According to PBE+D3(BJ), tetragonal PbH₂ (No. 136) (under 16 GPa) has a volume of 12 Å³ per atom. At the MACE-MPA-0 (machine-learned potential) level, rhombohedral ScBiFe₂O₆ (No. 146) shows an elastic constant C44 of 51.04 GPa, a Poisson's ratio (Hill average) of 0.319, a longitudinal speed of sound in a polycrystal of 5.703 km/s, a transverse speed of sound in a polycrystal of 2.940 km/s and an elastic Debye temperature of 425.1 K. At the PBEsol level, trigonal Sc₂GaN₃ (No. 164) shows a theoretical smallest direct gap of 1.927 eV. At the MACE-MPA-0 (machine-learned potential) level, LaLuY2O6 (P3m1) shows a volume of 14 Å³ per atom.